DFT results

| crystal | symmetry | theory | result |
|---|---|---|---|
| K2GaNpCl6 | R3 | r2SCAN+U | enthalpy of formation -2.00 eV per atom |
| CoV5(PO4)6 | P1 | r2SCAN+U | shear modulus μ 40.0 GPa; E-modulus 110 GPa; ν 0.37; crystal density 3.43 g cm⁻³; bulk modulus 134 GPa; universal anisotropy index A^U 1.9 |
| K3VO2S2 | P21/c | r2SCAN | EFG Vzz (V) -3.98 ×10²¹ V/m²; V-site field-gradient asymmetry parameter 0.85; magnitude of CQ(V) 5.00 MHz; V NQR frequency ν_NQR (highest line) 0.989 MHz |
| MnCmTeO6 | C2/c | r2SCAN+U | Mn-projected spin moment magnitude from a calculation with spin-orbit coupling 3.37 μB; Cm-site μ_spin magnitude (incl. SO coupling) 6.25 μB |
| C2H3ON5 | P21/m | r2SCAN+rVV10 | electron DOS mass mde 6.1 m_0; effective density of states for electrons at room temperature 3.7e+20 cm^-3; energy offset of the second conduction band from the first 0.01 eV; effective mass of holes 6.3 m_0; valence band DOS mass 16 m_0; effective DOS Nv (T = 300 K) 1.6e+21 cm^-3 |
| Cu2MgSbS4 | I-42m | r2SCAN | enthalpy of formation -0.55 eV per atom |
| BaCaLa intermetallic | P4/nmm | r2SCAN | calculated bandgap 0.00 eV |
| Ba2Bi | P4/nmm | r2SCAN+rVV10 | electron DOS mass mde 0.41 m_0; effective density of states for electrons at room temperature 6.7e+18 cm^-3; separation between the lowest conduction band and the next one of the same spin 0.00 eV; effective mass of holes 1.3 m_0; valence band DOS mass 4.1 m_0; effective DOS Nv (T = 300 K) 2.1e+20 cm^-3 |
| Ca3Zn2Ge3 | Cmcm | r2SCAN | orbital-resolved DOS at EF for Ca 3d (eV⁻¹ per Ca atom) 0.083; orbital-resolved DOS at EF for Zn 3d (eV⁻¹ per Zn atom) 0.003; orbital-resolved DOS at EF for Ge 4s (eV⁻¹ per Ge atom) 0.013; orbital-resolved DOS at EF for Ge 4p (eV⁻¹ per Ge atom) 0.060 |
| sodium thallium gallium iodide (Na2Tl3GaI6) | C2/m | r2SCAN+rVV10 | 5p-projected electron count per I site in the occupied bands 5.4; mean energy of the filled iodine 5p states measured from the valence band edge -2.06 eV |
| strontium chromium zirconium oxide (Sr3Cr2ZrO9) | C2 | r2SCAN+U | magnetization M 0.00 μB/atom |
| Ni2Rh2Zn | C2/m | r2SCAN | plasma energy 3.97 eV; Fermi velocity vF (rms) 3.08 ×10⁵ m/s; ρ0 × λ 12.3 ×10⁻¹⁶ Ω m²; ωp,min 3.11 eV; plasma frequency along the direction where it is highest 4.82 eV; ρλ along the most favorable axis 9.80 ×10⁻¹⁶ Ω m² |
| La6RhIr2Pt intermetallic | R3 | r2SCAN | plasma energy 2.40 eV; Fermi velocity vF (rms) 3.13 ×10⁵ m/s; ρ0 × λ 28.7 ×10⁻¹⁶ Ω m²; ωp,min 2.38 eV; plasma frequency along the direction where it is highest 2.44 eV; ρλ along the most favorable axis 28.5 ×10⁻¹⁶ Ω m² |
| Mg3Pd2AuIn3 intermetallic | P-62m | r2SCAN | 4d-projected electron count per Pd site in the occupied bands 9.5; palladium 4d band centre (filled states only, Fermi level at zero) -3.26 eV; 5d-projected electron count per Au site in the occupied bands 9.7; gold 5d band centre (filled states only, Fermi level at zero) -5.45 eV; 5s-projected electron count per In site in the occupied bands 1.3; indium 5s band centre (filled states only, Fermi level at zero) -5.92 eV |
| BaLaAu2Sn2 intermetallic | P-3m1 | r2SCAN | EFG Vzz (Ba) -3.69 ×10²¹ V/m²; Ba-site field-gradient asymmetry parameter 0.00; magnitude of CQ(Ba) 21.0 MHz; Ba NQR frequency ν_NQR (highest line) 10.5 MHz; EFG Vzz (La) 5.26 ×10²¹ V/m²; La-site field-gradient asymmetry parameter 0.00 |
| zirconium vanadium phosphide (ZrV6P4) | P-6m2 | r2SCAN | ρλ along the worst axis 34.8 ×10⁻¹⁶ Ω m²; transport spin polarisation 14 % |
| rubidium cerium cobalt oxide (Rb2CeCoO4) | I-4 | r2SCAN+U | Néel temperature 2.6 K; mean-field estimate of the ordering temperature 4.0 K; TCW -8.1 K; bandwidth of spin-wave excitations 1.0 meV; maximum magnon velocity v_max 0.63 km s⁻¹; spin-wave velocity along the slowest direction 0.28 km s⁻¹ |
| lanthanum yttrium bismuth iodide (LaYBiI2) | P3m1 | r2SCAN+rVV10 | volume per atom 37.6 A^3/atom |
| MgFe2Pd9 intermetallic | P4/mmm | r2SCAN | shortest Fe–Pd bond length 2.68 Å; nearest-neighbour spacing d(Pd–Pd) 2.71 Å; shortest Mg–Pd bond length 2.75 Å |
| zinc scandium chromium sulfide (ZnScCrS4) | Imma | r2SCAN | hole effective mass along a 0.45 m_0; b-axis hole effective mass 3.0 m_0; mh* along c 19 m_0 |
| CaY2Ag3 intermetallic | P4/mmm | r2SCAN | enthalpy of formation -0.31 eV per atom |
| LaCuGa intermetallic | P63/mmc | r2SCAN | unscreened Drude plasma frequency ħω_p 3.74 eV; unscreened plasma energy (minimum over polarisation directions) 3.41 eV; lowest plasmon energy 12.45 eV; −ε1/ε2 at 633 nm 0.52; total solar absorptance of an opaque surface 42 %; luminous transmittance T_lum for a 10 nm thin film 44 % |
| Ni3Co3Te8 | R-3m | r2SCAN | average volume of nickel atoms by Bader partitioning 14.9 Å3; average volume of cobalt atoms by Bader partitioning 12.0 Å3; average volume of tellurium atoms by Bader partitioning 26.9 Å3 |
| Li2Nb2OsIrGa2 | P-4m2 | r2SCAN | hyperbolic bandwidth 0.00 eV; average imaginary part of the interband relative permittivity (800–2500 nm) 3.8 |